Calculated properties

| Formula | Case | Theory | Remark | Result |
|---|---|---|---|---|
| CH3C(C)C(C)CH(ads) on Ru(10-11) | - | rev-vdW-DF2 | this method missed its lab check | formation energy with CH4(g) and H2(g) as reference states 5.01 eV |
| NiCl on Al/Ni-terminated NiAl(110) in the presence of preadsorbed CH (6.4 × 10¹⁴ cm⁻²) | 0.94 nm² cell | rev-vdW-DF2 | this method missed its lab check on clean surfaces; the surface itself rearranges; the layer rearranges into a lower form than its reference | ΔE_f (vs. Ni(s), HCl(g), H2(g)) -0.60 eV; E_ads − E_ads(clean surface), positive if weaker -0.12 eV |
| near-interfacial V_O in an amorphous Al2O3/InGaZnO4 bilayer, both layers amorphous | 5.1 Å into the amorphous Al2O3 from interface 1, at a site bonded to 4 Al, Fermi level at the VBM of amorphous InGaZnO4, against O2 molecules | DFT (r2SCAN) | one site in one model; a nearby site is lower; a lower state of another sort isn't counted; a lower structure may be missing; not checked against measurements | ΔE_f, charge state +2 1.63 eV |
| Al(C2H5)I on Al-terminated θ-CuAl2(001) | - | optB88-vdW//rev-vdW-DF2 | the same calculation in rev-vdW-DF2 missed its lab check | E_f (vs. Al(s), CH4(g), HI(g), H2(g)) -1.02 eV |
| Mo((CH3)3CN)2(CH3NCH2)(N(CH3)2) adsorbed on Mo(110) precovered with 14.3 Si per nm² | 1.75 nm² cell | rev-vdW-DF2 | this method missed its lab check on clean surfaces; the surface itself rearranges; an adsorbed state may be short-lived | E_f (vs. Mo(s), CH4(g), NH3(g), H2(g)) 8.46 eV; E_ads − E_ads(clean surface), positive if weaker 2.81 eV |
| N_O in amorphous In-Ga-Zn-O (In:Ga:Zn = 1:3:2) | at an O site originally bonded to Ga at 1.87 Å, In at 2.07 Å, In at 2.07 Å, Fermi level at the conduction band minimum, against ½N2 and ½O2 | HSE06 (relaxed in HSE06) | a learned potential made the glass; not checked against measurements, and a related check on crystals missed; one site in one model | ΔE_f (charge +1) 6.57 eV; ΔE_f (charge 0) 4.62 eV; ΔE_f (charge -1) 3.97 eV |
| CH3CCHCCH2* on Si-terminated NiSi2(111) | - | r2SCAN+rVV10//rev-vdW-DF2 | the same calculation in rev-vdW-DF2 missed its lab check | formation energy with CH4(g) and H2(g) as reference states 5.06 eV |
| AlH(N(CH3)2) surface species on Al-terminated Al3Ti(110) | - | r2SCAN+rVV10//rev-vdW-DF2 | the same calculation in rev-vdW-DF2 missed its lab check | E_f (vs. Al(s), CH4(g), NH3(g), H2(g)) 0.47 eV |
| O-site Cl dopant in low-density a-InGaZnO4 (4.75 g/cc) | at an O site originally bonded to Ga at 1.83 Å, Zn at 2.00 Å, In at 2.06 Å, Fermi level at the conduction band minimum, against ½Cl2 and ½O2 | HISS | a learned potential made the glass; not checked against measurements; one site in one model; the ion has left its site, so it's more like an interstitial near a neutral vacancy | ΔE_f (charge -1) 2.23 eV |
| Ti(C6H6) adsorbate on the silicon-terminated (111) face of C54-structured TiSi2 already covered by 17.6 additional silicon atoms per square nanometer | 1.82 nm² cell | RPBE//rev-vdW-DF2 | the same calculation in rev-vdW-DF2 missed its lab check on clean surfaces; the surface itself rearranges; the layer rearranges into a lower form than its reference; an adsorbed state may be short-lived; the layer is metastable | ΔE_f (vs. Ti(s), CH4(g), H2(g)) 6.09 eV |
| F on O's site in amorphous In-Ga-Zn oxide (In:Ga:Zn = 1:2:1) | at an O site originally bonded to Ga at 1.82 Å, Ga at 1.90 Å, In at 2.20 Å, Fermi level at the conduction band minimum, against ½F2 and ½O2 | DFT (r2SCAN) | a learned potential made the glass; not checked against measurements; one site in one model | ΔE_f (charge +1) -0.89 eV |
| Ta(CH3O)* on Al-terminated Al3Ta(110) | - | RPBE//rev-vdW-DF2 | the same calculation in rev-vdW-DF2 missed its lab check | E_f (vs. Ta(s), CH4(g), H2O(g), H2(g)) 1.33 eV |